DFT results

At the r²SCANh level, Mg5CdS6 in P3m1, No. 156 shows a formation energy per atom of -1.5 eV/atom.